Simulation summary

Pb2Zn2SeSTe2 in P3m1
functional: rSCAN
remark: doubtful: the cell isn't fully relaxed
hole effective mass (harmonic mean over directions): 0.518 m₀